{"compound": "InGaZnO₄ in a low-density amorphous state at 5.24 g/cm³", "system": "In atom (bonded to 5 O at 2.07 to 2.22 Å), defect-free quenched configuration #8", "method": "r2SCAN with semicore states", "remark": "such values missed their lab check, which had only other elements; a learned potential made the glass", "¹¹⁵In nuclear quadrupole coupling constant (C_Q) [MHz]": 283}
{"compound": "gaseous ReOCl2", "system": "name: dichlorooxorhenium", "method": "ωB97M-V//ωB97X-D3(BJ)", "remark": "a ground state's spin is unsure", "change in cation energy upon geometry optimization from the neutral structure [eV]": -0.05}
{"compound": "adsorbate-free Si(001)-(2×1) with one P atom immediately below the reaction site", "system": "reaction BH3(g) → BH2* + H* (dissociative adsorption) at the two atoms of one dimer (bare Si and bare Si), lateral cell area of 2.36 nm²", "method": "r2SCAN+rVV10", "B–Si distance for the bond formed in the reaction, in the product [angstrom]": 1.95, "H–Si distance for the bond formed in the reaction, in the product [angstrom]": 1.50}
{"compound": "the reaction Ir(cod)* → Ir(cyclo[CCH2CH2CHCHCH2CH2CH])* + H* on Ir(211)", "system": "cod: 1,5-cyclooctadiene", "method": "RPBE//rev-vdW-DF2", "remark": "this method puts whole depositions too far uphill", "ΔrE for separately adsorbed species [eV]": -0.56}
{"compound": "gaseous AlH(NMe2)2", "system": "name: bis(dimethylamido)hydridoaluminium", "method": "binary-encounter-Bethe (BEB) theory on Hartree-Fock orbitals with an ωB97M-V threshold", "remark": "not checked against measurements", "Maxwellian electron-impact ionization rate coefficient at Te = 2 eV [m³/s]": 6.3e-16, "Maxwellian electron-impact ionization rate coefficient at Te = 3 eV [m³/s]": 4.2e-15, "Maxwellian electron-impact ionization rate coefficient at Te = 5 eV [m³/s]": 2.5e-14, "Maxwellian electron-impact ionization rate coefficient at Te = 10 eV [m³/s]": 1.3e-13}
{"compound": "Pca2_1 HfO₂ (011) slab in vacuum (8 cation layers)", "system": "polar axis: c, adsorbate: O as peroxide, atoms added per face per cell: 1, cell area: 37 Å²", "method": "PBEsol on r2SCAN+rVV10 geometries", "remark": "not checked against measurements; it may have no barrier to the lower form; only metastable", "E_vac at the face with positive polarisation charge referenced to E_vac at the face with negative polarisation charge [eV]": -1.07}
{"compound": "(111) face of bare gold", "system": "ordered monolayer of the carboxylic acid C9H18O2 (R-COOH → RCOO* + ½ H2, R = octyl)", "method": "BEEF-vdW on rev-vdW-DF2 geometries", "remark": "this kind of calculation missed its lab check; without the herringbone reconstruction", "most stable coverage by energy per molecule (among 3.92, 4.58 and 5.49) [molecules/nm²]": 4.58}
{"compound": "beta-Si3N4", "space_group": "P63/m", "system": "C on Si's site next to interstitial H, net spin 1 μB at charge -2 and 0 μB at charge -3, in a metastable form at charge -3", "method": "DD-r2SCAN", "remark": "it has rearranged away from the named sites; one charge is never the lowest (negative U)", "(2-/3-) triple acceptor level above the valence band [eV]": 5.02, "(2-/3-) triple acceptor level below the conduction band [eV]": 1.94}
{"compound": "W", "space_group": "Im3̄m", "system": "stretched along [100] with all other stress components relaxed to a constant 8 GPa hydrostatic pressure, stress and strain in excess of their hydrostatic values", "method": "RPBE", "remark": "not checked against measurements", "ideal tensile strength (first maximum of the true stress) [GPa]": 29.5, "ε_eng at peak tensile stress [%]": 15}
{"compound": "gaseous bis(tert-butylimido)bis(dimethylamido)tungsten (W(NtBu)2(NMe2)2)", "system": "N atom (bonded to 2 C and W; one of 2 alike), isolated, in vacuum", "method": "r2SCAN ΔSCF on r2SCAN+rVV10 geometries", "remark": "its lab check passed, but lacked some of these elements", "vacuum-referenced N 1s core-level binding energy calibrated against one experimental peak [eV]": 403.32, "XPS chemical shift of N 1s vs. N bonded to 3 H in NH₃(g) [eV]": -2.20, "ΔBE_initial(N 1s) vs. N bonded to 3 H in NH₃(g) [eV]": 0.28, "electronic relaxation part of the nitrogen 1s XPS shift, referenced to N attached to 3 H in NH₃ vapour [eV]": -2.48}
{"compound": "aqueous cleavage of the Si-N bond of Si(SiH3)(NH2)2-NHSiH3 (a cluster model of silicon-rich nitride) by water (helped by H3PO4)", "system": "3 extra explicit H2O, [etchant] = 1 M, second alternative to the lowest path found, associative", "method": "r2SCAN-D4/SMD//B3LYP-D4", "remark": "this method missed its lab check; ωB97M-V's Si-N barriers are far below those from measured etch rates", "maximum Gibbs energy rise from the reactants or any minimum to a later transition state at 25 °C [kJ mol⁻¹]": 61.5}
{"compound": "TlCu₂S₂", "space_group": "I4/mmm", "system": "geometry optimized at the r²SCAN level", "method": "r2SCAN + SOC + Boltzmann transport with a constant mean free path", "remark": "not checked against measurements", "transverse orbital magnetoresistance ratio averaged over three axes for field times mean free path of 100 T nm [%]": 0.86, "transverse orbital magnetoresistance ratio averaged over three axes for field times mean free path of 1000 T nm [%]": 37, "three-axis-averaged longitudinal orbital magnetoresistance at Bλ = 100 T·nm [%]": 0.43, "three-axis-averaged longitudinal orbital magnetoresistance at Bλ = 1000 T·nm [%]": 16}
{"compound": "As + Re system (two neutral atoms in free space)", "system": "lowest electronic state identified", "method": "scalar-relativistic r2SCAN", "ΔE from the lowest to the next-lowest electronic configuration found at R = 0.35 Å [eV]": 0.11, "ΔE from the lowest to the next-lowest electronic configuration found at R = 0.4 Å [eV]": 0.29, "ΔE from the lowest to the next-lowest electronic configuration found at R = 0.5 Å [eV]": 0.55, "ΔE from the lowest to the next-lowest electronic configuration found at R = 1.2 Å [eV]": 0.29, "ΔE from the lowest to the next-lowest electronic configuration found at R = 1.3 Å [eV]": 0.12, "ΔE from the lowest to the next-lowest electronic configuration found at R = 1.4 Å [eV]": 0.07}
{"compound": "Ti(OMe)4 adsorbed on α-cristobalite SiO2(101) with 2.4 OSiMe3 and 2.4 OH per nm²", "system": "not dissociated, surface concentration 0.61E14 cm-2", "method": "r2SCAN+rVV10", "remark": "one of several forms of this termination", "distortion energy of the surface on adsorption [eV]": 0.24, "molecular deformation energy on adsorption [eV]": 0.08, "adsorbate-slab interaction energy, excluding deformation energies [eV]": -1.27, "nonlocal correlation contribution to the adsorption energy (dispersion) [eV]": -0.60}
{"compound": "the gas-phase dissociative electron attachment e⁻ + Zn(OAc)2 → Zn(OAc) + OAc⁻", "method": "r2SCAN-D4//ωB97X-D3(BJ)", "remark": "not checked against measurements", "thermodynamic threshold energy at 0 K [eV]": 1.22}
{"compound": "dissociation of YCl₃(PH₃) into YCl₂(PH₃) and Cl in the gas phase", "method": "r2SCAN-D4//ωB97X-D3(BJ)", "remark": "not checked against measurements", "bond cleavage energy at 0 K [eV]": 5.59}
{"compound": "wurtzite AlN co-doped with Ca (33.3% of cation sites) and V (16.7% of cation sites)", "system": "fully relaxed Al₂₄Ca₁₆V₈N₄₈ supercell, one special quasi-random structure", "method": "r2SCAN+rVV10", "remark": "this method missed its lab check", "ε∞ (E ⊥ c)": 5.86, "ε∞ parallel to c": 5.97}
{"compound": "gas-phase dissociation InMe(nPr)⁺ → InMe + nPr⁺ (rearranged)", "method": "ωB97M-V//ωB97X-D3(BJ)", "remark": "not checked against measurements", "ΔE_diss(0 K) [eV]": 2.36}
{"compound": "elementary step CH₂N* → CH₂* + N* on the Si-terminated (011) surface of MnP-type RhSi (axes b < a < c)", "method": "harmonic transition-state theory on rev-vdW-DF2", "remark": "this method missed its lab check on barriers", "log10 k_fwd (s⁻¹) at 200 °C": -8.8, "log10 k_fwd (s⁻¹) at 300 °C": -5.2, "log10 k_fwd (s⁻¹) at 400 °C": -2.7, "log₁₀(k_−1/s⁻¹), reverse step, per site with θ = 1 for each reacting adsorbate, T = 300 °C": 3.4}
{"compound": "C2/m β-Ga₂O₃ as a free-standing (010) film of 10 cation layers", "system": "H₂O adsorbed on both surfaces at 10 per 69 Å² each, indexed to lattice parameters 12.2, 3.0 and 5.8 Å", "method": "r2SCAN+rVV10", "remark": "not checked against measurements", "mean nearest-neighbor cation–anion distance in cation layer 1 from the surface (two-face average) [angstrom]": 1.920, "mean nearest-neighbor cation–anion distance in cation layer 2 from the surface (two-face average) [angstrom]": 1.927, "mean nearest-neighbor cation–anion distance in cation layer 3 from the surface (two-face average) [angstrom]": 1.930, "mean nearest-neighbor cation–anion distance in cation layer 4 from the surface (two-face average) [angstrom]": 1.930, "mean nearest-neighbor cation–anion distance in cation layer 5 from the surface (two-face average) [angstrom]": 1.930}
{"compound": "(0001) surface of ruthenium with every fcc hollow occupied by one hydrogen atom", "system": "intact adsorbed O3, adsorbate coverage of 0.99 per nm²", "method": "r2SCAN on r2SCAN+rVV10 geometries", "remark": "at best metastable, as a reacted form is lower; a bond of the surface opens", "work function (WF) of the surface with the adsorbed species [eV]": 5.47}
{"compound": "3-atom Ta nanocluster on ML h-BN", "system": "most stable cluster geometry obtained, surface reaction not included", "method": "rev-vdW-DF2", "remark": "the same calculation in r2SCAN+rVV10 missed its lab check", "average adatom–adatom binding energy per atom of the cluster, isolated-adatom reference (positive = attractive) [eV]": 3.87, "E_detach (one atom to an isolated adatom) [eV]": 6.80, "excess energy per atom relative to the bulk metal [eV]": 3.69, "per-atom atomization energy of the supported cluster, to free atoms and the bare surface [eV]": 4.56}
{"compound": "Cr + Sn system (two neutral atoms in free space)", "system": "lowest electronic state identified", "method": "scalar-relativistic r2SCAN", "ΔE from the lowest to the next-lowest electronic configuration found at R = 1.2 Å [eV]": 0.52, "ΔE from the lowest to the next-lowest electronic configuration found at R = 1.3 Å [eV]": 0.26, "ΔE from the lowest to the next-lowest electronic configuration found at R = 1.4 Å [eV]": 0.29, "ΔE from the lowest to the next-lowest electronic configuration found at R = 1.5 Å [eV]": 0.91, "ΔE from the lowest to the next-lowest electronic configuration found at R = 1.8 Å [eV]": 0.95, "ΔE from the lowest to the next-lowest electronic configuration found at R = 2 Å [eV]": 0.62}
{"compound": "Ruddlesden-Popper Sr3Hf2O7", "system": "(001) film at -2% biaxial strain, space group C2/c, the ideal Ruddlesden-Popper cell's axes a ≤ b", "method": "PBEsol on r2SCAN+rVV10 geometries", "remark": "this method missed its lab check", "electronic dielectric constant along a": 4.22, "electronic dielectric constant ε∞ along b": 4.22, "optical dielectric constant along the c axis": 4.28}